Simulation summary

PBEsol predicts that TaN [P6̄m2, hexagonal] (WC-type, uniaxial tension along [101̄0], other stress components relaxed) has a true tensile stress (at 15% tensile strain) of 62.2 GPa, a true tensile stress (at 17.5% tensile strain) of 66.0 GPa, a true tensile stress (at 20% tensile strain) of 67.1 GPa, a true tensile stress (at 22.5% tensile strain) of 66.3 GPa and a true tensile stress (at 25% tensile strain) of 56.9 GPa.